When amorphous HfO2-Lu2O3-Ta2O5-La2O3 (molar ratio 80.2:10.8:5.4:3.6) is calculated with r2SCAN+rVV10 (remark: a learned potential made the glass), the phonon heat capacity C_v(500 K) in the harmonic approximation is 0.317 J/(g K) and the phonon heat capacity C_v(600 K) in the harmonic approximation is 0.327 J/(g K).
When amorphous Te48Ge30Sb16Se6 is calculated with r2SCAN+rVV10 (remark: a learned potential made the glass), the phonon heat capacity C_v(100 K) in the harmonic approximation is 0.186 J/(g K), the phonon heat capacity C_v(150 K) in the harmonic approximation is 0.209 J/(g K), the phonon heat capacity C_v(200 K) in the harmonic approximation is 0.218 J/(g K), the phonon heat capacity C_v(250 K) in the harmonic approximation is 0.223 J/(g K), the phonon heat capacity C_v(300 K) in the harmonic approximation is 0.226 J/(g K) and the phonon heat capacity C_v(400 K) in the harmonic approximation is 0.229 J/(g K).
When amorphous Pb50Ta50 oxide is calculated with r2SCAN+rVV10 (remark: a learned potential made the glass), the phonon heat capacity C_v(500 K) in the harmonic approximation is 0.280 J/(g K) and the phonon heat capacity C_v(600 K) in the harmonic approximation is 0.288 J/(g K).
We ran r2SCAN+rVV10 on amorphous Se60As25Te15 (remark: a learned potential made the glass) and found that its phonon heat capacity C_v(100 K) in the harmonic approximation is 0.215 J/(g K), its phonon heat capacity C_v(150 K) in the harmonic approximation is 0.250 J/(g K), its phonon heat capacity C_v(200 K) in the harmonic approximation is 0.267 J/(g K), its phonon heat capacity C_v(250 K) in the harmonic approximation is 0.275 J/(g K), its phonon heat capacity C_v(300 K) in the harmonic approximation is 0.280 J/(g K) and its phonon heat capacity C_v(400 K) in the harmonic approximation is 0.285 J/(g K).